First-principles data

At the RPBE//rev-vdW-DF2 level, cleavage of chlorine from surface-bound Al(C2H5)2Cl, with Al(C2H5)2 and Cl both staying adsorbed, on Al3Ti(110) terminated by aluminum (remark: only an estimate, as no saddle converged) shows an activation barrier from the adsorbed reactant of 0.09 eV and an energy of the transition state relative to the gas-phase reactant of -0.15 eV. According to rev-vdW-DF2, Ir(C2H4)2(acac)(ads) on Ir(111) (acac: acetylacetonate) has a longest C-O bond length within the adsorbate of 1.43 Å. At the transition-state theory on r2SCAN+rVV10 level, tricarbonyl(trimethylenemethane)ruthenium adsorbed on a full inhibitor layer of (3-aminopropyl)triethoxysilane (bound by APTES + H* → SiC7H18NO2* + C2H6O; 1.4 per nm²), less one molecule per cell, on amorphous SiO2 with 4.1 OH per nm² (1.45 nm² cell) (remark: not checked against measurements; one patch of a glass that a learned potential made; the slab has a lower form; with estimated vibrations) shows a Arrhenius activation energy of molecular desorption (250 °C) of 0.67 eV, a log10 of the prefactor of molecular desorption in s⁻¹ (250 °C) of 17.6, a log10 of the rate constant of molecular desorption in s⁻¹ (150 °C) of 9.5, a log10 of the rate constant of molecular desorption in s⁻¹ (250 °C) of 11.1 and a log10 of the rate constant of molecular desorption in s⁻¹ (350 °C) of 12.1. At the RPA+rSE@PBEsol//r2SCAN+rVV10 level, HfCl4 adsorbed on bare β-Si3N4(0001) (coverage 0.67 per nm², intact) (remark: not checked against measurements; partly dissociated, with a bond stretched by over 18%; the surface is metastable, as it has a lower form) shows an adsorption energy (negative if bound) of -5.78 eV. According to ωB97M-V//ωB97X-D3(BJ), gaseous RuF(CO)4 (name: tetracarbonylfluororuthenium) has a ground-state spin multiplicity of 2. According to GGA-PBEsol, polar Pca2₁ ZrO2 containing Sc on 6.25% of cation sites together with compensating O-site vacancies on 1.56% of O sites ((001) film at 0% biaxial strain, one quasi-random Zr30Sc2O63 cell, single domain, axis 1 the long one and 3 along the polarization as counted from fluorite) (remark: not checked against measurements) has a piezoelectric constant d33,f of a clamped film (along its normal) of -3.71 pm/V. According to HSE, Zr on Ge's site in cristobalite-like GeSe2 (space group I-42d) (remark: less sure for a partly filled d or f shell; the host's gap may be too narrow) has a transition level above valence band (0/-2) of 1.83 eV and a transition level below conduction band (0/-2) of 0.65 eV. At the transition-state theory on HSE06-D3(BJ)//r2SCAN+rVV10 level, the etch step (*O)(*Si)(*SiH)SiF + HF(g) → (*O)(*SiH)SiF2 + *SiH (HF breaking the Si-Si back bond; O inserted in one of its back bonds) on Si(100) 2×1 with both atoms of every dimer bearing one H (1.18 nm² cell) (remark: r2SCAN+rVV10 missed its lab check on barriers) shows a log10 of the rate of crossing the barrier in s⁻¹ (from the gas at 1 Torr, per free site, 25 °C) of -19.4, a log10 of the rate of crossing the barrier in s⁻¹ (from the gas at 1 Torr, per free site, 250 °C) of -9.7, a log10 of the rate of crossing the barrier in s⁻¹ (from the gas at 1 Torr, per free site, 600 °C) of -4.5, a log10 of the rate constant of crossing the barrier in s⁻¹ (from the adsorbed state, 25 °C) of -15.1, a log10 of the rate constant of crossing the barrier in s⁻¹ (from the adsorbed state, 250 °C) of -3.3 and a log10 of the rate constant of crossing the barrier in s⁻¹ (from the adsorbed state, 600 °C) of 3.0.